Calculated properties

low-cristobalite SiO2(101) (single-silanol coverage: 4.9 nm⁻²), band of the bend of OH bonded to Al (mixed with the motion of the slab's own bonds; the lower in wavenumber of 2 such; one mode per cell) at the reacting site before the step Al-O-H* + HfCl4 → Al-O-HfCl3* + HCl (earlier: AlMe3 monomer binds at O-H and loses Me as CH4, then H2O replaces the grafted group's Me with OH, releasing CH4 (twice)), 1.6 nm² cell / PBEsol (remark: not checked against measurements; less sure, as it couples to atoms that were held; rough, from few k-points) / IR intensity per cell summed over both in-plane directions: 100 km/mol